formula, symmetry, system, theory, remark, Al 2p core-level shift with respect to Al_Sn in the -1 charge state [eV]
rutile SnO2, "P4_2/mnm, no. 136", "nearest-neighbor Al(Sn)–v(O) pair, charge +1, atom: Al with 5 O at 1.77 to 1.92 Å, part of the defect", PBEsol ΔSCF on r²SCAN geometries, "such values missed their lab check, which had only other elements", 0.60